Computed values

MgIr2Al (space group Fm-3m), cell parameters taken from MgIr2Si by WC -> N(E) within ~0.2 eV of EF 0.298 states/eV per atom, average vF 9.004 10⁵ m/s
rock-salt YSb (space group Fm-3m) by r²SCAN -> N(E) within ~0.2 eV of EF 0.109 states/eV per atom
Pb3C2Ge (space group Imm2) by optB88-vdW -> N(E) within ~0.2 eV of EF 0.169 states/eV per atom
ordered In0.5Al0.5As0.5Sb0.5 (space group R3m) by r²SCAN (remark: doubtful) -> N(E) within ~0.2 eV of EF 0.018 states/eV per atom
IrCoSi4 (space group R-3m), at 1.5 GPa by LDA -> N(E) within ~0.2 eV of EF 0.344 states/eV per atom
ZrAs (space group Fm-3m), +0.5% biaxial strain in the (001) plane by r²SCAN -> N(E) within ~0.2 eV of EF 0.502 states/eV per atom, average vF 7.403 10⁵ m/s
LaGdV2O6 (space group P4/mmm) by PBE (remark: not the ground state; doubtful) -> N(E) within ~0.2 eV of EF 0.849 states/eV per atom, spin polarisation in the vicinity of the Fermi level 0.12 %
CuVSSe (space group Pmm2), +1% biaxial strain in the (001) plane by PBEsol -> N(E) within ~0.2 eV of EF 0.406 states/eV per atom, average vF 2.549 10⁵ m/s, spin polarisation in the vicinity of the Fermi level 99.82 %, maximum local spin moment 1.825 μ_B, strain-induced change in total energy 0.844 meV atom⁻¹, mean biaxial stress (tension positive) 0.727 GPa
Co2N3 (space group P-3m1) by PBE -> N(E) within ~0.2 eV of EF 0.824 states/eV per atom, spin polarisation in the vicinity of the Fermi level 22.74 %, maximum local spin moment 0.355 μ_B
LaAuAl3 (space group I4mm) by LDA -> N(E) within ~0.2 eV of EF 0.249 states/eV per atom
BaCrSb2 (space group I4/mmm) by r²SCAN -> N(E) within ~0.2 eV of EF 0.680 states/eV per atom, maximum local spin moment 3.745 μ_B
CaCdSn2 (space group P4/mmm), -1.2% equibiaxial strain in (001) by RPBE -> N(E) within ~0.2 eV of EF 0.413 states/eV per atom
Li2CuAs (space group Fm-3m), cell parameters taken from Li2NaAs by PW91 -> N(E) within ~0.2 eV of EF 0.354 states/eV per atom, average vF 4.946 10⁵ m/s
Ga2AlNAs2 (space group P3m1), -0.75% equibiaxial strain in (0001) by PBEsol+D3(BJ) -> N(E) within ~0.2 eV of EF 0.106 states/eV per atom
Sn2Ge3Si3 (space group R3m) by SCAN (remark: doubtful) -> N(E) within ~0.2 eV of EF 0.022 states/eV per atom
PbSiGe2 (space group P-4m2), +1% equibiaxial strain in (001) by rSCAN -> N(E) within ~0.2 eV of EF 0.049 states/eV per atom
ordered AuGa0.5Al1.5 (space group Pmmm), at 3 GPa by PBEsol (remark: doubtful: it relaxed to a cell whose proportions differ from the given one's by over 8%) -> N(E) within ~0.2 eV of EF 0.332 states/eV per atom
CuSbS2 (space group R3m) by r²SCAN -> N(E) within ~0.2 eV of EF 0.547 states/eV per atom, average vF 4.631 10⁵ m/s
Ta2WN3 (space group R32) by PBEsol -> N(E) within ~0.2 eV of EF 0.343 states/eV per atom
Cu2ZnSnO4 (space group P-3m1) by PBE (remark: doubtful: the smearing may have much effect on the result) -> N(E) within ~0.2 eV of EF 0.576 states/eV per atom, maximum local spin moment 0.001 μ_B
NaCu4Se3 (space group P4/mmm) by PBE -> N(E) within ~0.2 eV of EF 0.388 states/eV per atom
fcc Ir (space group Fm-3m) by LDA -> N(E) within ~0.2 eV of EF 0.884 states/eV per atom, average vF 8.159 10⁵ m/s
CoPdSi2 (space group P2_1), +1.5% uniaxial deformation along [010] by PBE -> N(E) within ~0.2 eV of EF 0.424 states/eV per atom
VNbO4 (space group Cmmm) by PBEsol+U -> N(E) within ~0.2 eV of EF 0.131 states/eV per atom, spin polarisation in the vicinity of the Fermi level 66.32 %, maximum local spin moment 1.820 μ_B